First-principles data

crystal; space group; functional; net magnetization [μB per atom]
lanthanum aluminum germanide; I41md, #109; r²SCAN; 0.00
Pb2CuPtLa; P4/nmm, #129; r²SCAN; 0.00